Simulation summary

Compound	Space group	System	Theory	Remark	Result	experiment
tetragonal MnCuTlN2	P-4m2	-	BLYP	-	formation energy per atom 0.14 eV per atom	-
trigonal AlGaInN3	P3m1	-	PBEsol	doubtful	orientationally averaged electronic relative permittivity εr,∞ 6.492	-
trigonal Ga4TeSe2S	P3m1	P3m1 order with 12% unlike pairs	PBE+D4	-	me* 0.12 m₀	-
trigonal AlGa3N3Sb	P3m1	on the lattice of Ga3AlN3As	LDA	-	DOS near EF (about ±0.2 eV) 0.373 states/eV per atom	-
TiSnS4	P3m1	-2% biaxial strain in the (0001) plane	MACE-MPA-0+D3(BJ) (machine-learned potential)	-	average volume per atom 20.0 Å³/atom	-
tetragonal ordered SnS0.5Se0.5	P4/mmm	-	r2SCAN	-	VRH shear modulus G 31.95 GPa; modulus of elasticity (Hill average) 80.34 GPa; elastic constant C11 96.03 GPa; elastic constant C12 56.11 GPa; elastic constant C13 13.62 GPa; elastic constant C33 138.2 GPa	-
rhombohedral Ge2Bi2Te5	R3m	+0.75% biaxial strain in the (0001) plane	rev-vdW-DF2	doubtful: the gap is so narrow that the bands may be inverted	me* 0.19 m₀	-
TiSn3S4Se4	P3m1	-1% uniaxial strain along [0001]	PBE+D3(BJ)	-	strain energy 0.394 meV/atom; uniaxial tensile stress (negative in compression) -0.347 GPa	-
tetragonal FeRuTi2	P4/mmm	-	RPBE	doubtful	DOS near EF (about ±0.2 eV) 0.322 states/eV per atom	-
orthorhombic PbCsIClBr	Pmmm	-	MACE-MPA-0 (machine-learned potential)	-	lowest zone-center optical phonon frequency (negative if imaginary) -38.72 1/cm	-
Pb4SSeTe2	Pm	-	r2SCAN+rVV10	-	formation energy per atom -0.55 eV per atom	-
B1 NaI	-	-	r2SCAN	-	lattice constant a 6.468 angstrom; theoretical density 3.680 g/cm3; mean nearest-neighbour distance 3.234 angstrom	a = 6.47 Å, density = 3.67 g/cm³ (undoped)
tetragonal ordered CuGa1.5Al1.5	P-4m2	-	PBEsol	-	formation energy per atom 0.00 eV per atom	-
trigonal GeBi2Sb2Te7	P-3m1	-	rev-vdW-DF2	-	average volume per atom 32.5 Å³/atom	-
hexagonal AlAgCo2	P-6m2	-	WC	-	DOS near EF (about ±0.2 eV) 1.208 states/eV per atom; Fermi velocity averaged over the Fermi surface 2.188 10⁵ m/s; spin polarisation of the electronic states near the Fermi level -54.89 %; highest spin moment of any atom 1.052 μ_B	-
Cd3In2SiO8	Cm	+2% biaxial strain in the (100) plane, other dimensions held	r2SCAN	-	calculated Eg 0.58 eV	-